compound & symmetry & case & functional & minimum principal value of the onsite force-constant tensor Φ_ii of the iron atom [eV/Å²] & on-site IFC of Fe (intermediate axis) [eV/Å²] & on-site force constant of Fe along the stiffest direction [eV/Å²] \\
\hline
rutile SnO2 & P4_2/mnm & iron interstitial defect, charge state +2, 4 unpaired electrons & HSE06 & 6.5 & 12.4 & 31.3 \\